Computed values

Task: estimate the DFT-r2SCAN result for La_Si point defect close to the interface of amorphous La₂O₃ on amorphous SiO₂ (distance to interface 1 = 0.6 Å, in a-SiO₂, O coordination number 4) (remark: one site in one model; shallow levels aren't counted).
Answer: stable charge across the gap of amorphous La2O3 -1 e